- polar Pca2₁ orthorhombic ZrO2, (001) film, +2% biaxial strain, homogeneous switching via the tetragonal phase: r2SCAN+rVV10 (remark: not checked against measurements) barrier height for polarization switching 40.3 meV per formula unit, spontaneous polarization P_s (half the switched charge along c) 45.5 μC cm⁻²